DFT results

Calculations on AgNbO4 (P1) with r2SCAN meta-GGA yield a formation enthalpy of -1.7 eV atom⁻¹.
With DFT (PBEsol), we obtain for Mg2Co6C (Fm-3m) a largest atom-resolved magnetic moment of 0.96 μB, a saturation magnetisation μ_0M_s of 0.69 T, a Fermi-level spin polarization magnitude of 89 % and a FM stabilisation energy against the most favourable competing order of 17 meV per magnetic atom.
With r²SCAN+rVV10, we obtain for Cu2Co3SnS8 (R-3m) a mass per unit volume of 4.97 g/cm^3, a cohesion energy of 4.17 eV atom⁻¹ and a N(E_F) of 0.465 per eV per atom.
With r²SCAN+rVV10, we obtain for Sb2SiS6 (C2/c) a calculated monolayer E_g,dir − E_g of 0.34 eV, a monolayer ionization potential of 6.16 eV, a vacuum level offset ΔE_vac between the two sides of an isolated layer of 0.00 eV, a calculated ΔE_g (free-standing 1L − bulk) of 0.59 eV and a total magnetic moment per area of an isolated single layer of 0 μB per nm².
Calculations on In7Si2 (P4/mmm) with r2SCAN meta-GGA yield a net spin moment of 0.0 μ_B/atom.
Calculations on In2Ta2O5 (Cmcm) with r2SCAN meta-GGA yield a formation enthalpy of -2.3 eV atom⁻¹.
Calculations on Cu2GeSb2S6 (Cm) with HSE06 hybrid DFT yield a calculated band gap of 1.7 eV.
With r²SCAN+rVV10, we obtain for Bi3GaSe6 (P-3m1) a calculated smallest direct band-gap energy E_g,dir of 0.71 eV.
Calculations on ZrMoO4 (P-1) with r2SCAN meta-GGA yield a net spin moment of 0.0 μ_B/atom.
With r²SCAN+rVV10, we obtain for SnIr2O6 (Pmn21) a formation enthalpy of -1.3 eV atom⁻¹.
Calculations on MgMn5Cr(PO4)6 (P1) with r²SCAN+U yield a largest atom-resolved magnetic moment of 4.24 μB, a saturation magnetisation μ_0M_s of 0.03 T and a FM stabilisation energy against the most favourable competing order of -5 meV per magnetic atom.
Calculations on SrZnS2 (Pca21) with r2SCAN meta-GGA yield a mass per unit volume of 3.76 g/cm^3, a formation energy with respect to competing phases of 44 meV atom⁻¹ and a cohesion energy of 3.97 eV atom⁻¹.
With r²SCAN+rVV10, we obtain for SnSe (tin selenide) (R3m) (no spin) a formation enthalpy of -0.4 eV atom⁻¹. In the lab, SnSe (Pnma) shows a formation enthalpy of -92 kJ/mol, or -0.477 eV/atom (298 K).
With r²SCAN+rVV10, we obtain for Cd2AsSe4F (P21/m) a formation enthalpy of -0.7 eV atom⁻¹.
Calculations on NbNiC (P4/nmm) with DFT (PBEsol) yield a formation enthalpy of -0.4 eV atom⁻¹.
With r2SCAN meta-GGA, we obtain for Ca5Zr3Ge7TeO28 (P2/m) a V/N of 11 A^3/atom.
With r²SCAN+rVV10, we obtain for In23C40F37 (P1) a mass per unit volume of 4.38 g/cm^3, a formation energy with respect to competing phases of 28 meV atom⁻¹, a cohesion energy of 5.39 eV atom⁻¹ and a N(E_F) of 0.00 per eV per atom.
With r²SCAN+rVV10, we obtain for Hg3O2(BF4)I2 (P21/c) a formation enthalpy of -1.4 eV atom⁻¹.
Calculations on GaTiO3 (P-31m) with PET-MAD, harmonic, on a structure that the potential relaxed and DFT didn't yield a lowest zone-center optical phonon frequency (MLIP, imaginary shown as negative) of -50 1/cm, an ω_max(Γ) (MLIP, no LO-TO splitting) of 756 1/cm, a MLIP-predicted frequency of the softest cell-doubling mode (negative for an unstable mode) of -50 1/cm, a largest imaginary phonon frequency from a machine-learning potential (given as negative, 0 if none) of -50 1/cm and a highest phonon wavenumber calculated with a machine-learning force field of 772 1/cm.
With r²SCAN+rVV10, we obtain for the (0001) face of Sb2Se2S (P-3m1) an E_surf of 0.1 J/m2.
With r²SCAN+U, we obtain for Cd2FeOsO6 (P21/c) (remark: the magnetic order is undecided) a net spin moment of 0.0 μ_B/atom.
Calculations on Mg2VO3 (Cm) (double counting: following, kelvin: 600) with r²SCAN+DMFT at 600 K yield a minimum of the magnetic-ion character at the VBM and at the CBM (DMFT, 0 if gapless or if the gap is set by a wide band) of 91 %.
Calculations on Sr2MgMn2P2O2 (I-4m2) with r2SCAN meta-GGA yield a formation enthalpy of -1.7 eV atom⁻¹.
With HSE06 hybrid DFT, we obtain for Li7Zr2O9 (Cm) a calculated band gap of 4.2 eV.